Simulation summary

fcc hafnium by DFT-PBEsol -> lattice constant a 4.413 Å, density 13.79 g/cm³, mean distance to the nearest neighbour 3.121 Å [measured: Hf (hex, P63/mmc): density 13.1 g/cm³]
BiMg (P-6m2, no. 187), biaxially strained by +2% in the (0001) plane by DFT (LDA) -> density of states within about 0.2 eV of the Fermi level 0.514 states/eV per atom, mean Fermi velocity 9.879 10⁵ m/s, mean in-plane stress, positive in tension -0.106 GPa
beta-Ge3N4 (P63/m), -1.5% biaxial strain in the (0001) plane by PET-MAD-S 1.6 (machine-learned potential) -> volume 12.0 Å³/atom
α-boron (R-3m, no. 166) by GW (G0W0 from PBE) -> theoretical band gap 1.90 eV [measured: B (phase not stated): band gap 1.55 eV (298 K)]